We ran r2SCAN shifted to the HSE06 gap on ErAG (erbium aluminium garnet) (remark: 4f levels left out) and found that its long-wavelength refractive index is 1.79, its optical dielectric constant is 3.20, its refractive index n (λ = 589 nm) is 1.81, its Abbe number is 67, its threshold energy for direct absorption of 1 per micrometer is 7.04 eV and its computed offset of the absorption onset above the band gap is 0.58 eV. In the lab, it shows a refractive index of 1.857 (garnet, at 589 nm).
When monoclinic K₂Ca₃Si₃O₁₀ (#15) is calculated with r2SCAN+SOC, the valence-band spin splitting is 0.00 meV, the α (VB spin splitting) is 0.00 eV Å, the SOC-induced conduction-band spin splitting is 0.00 meV and the spin-splitting strength α in the conduction band is 0.00 eV Å.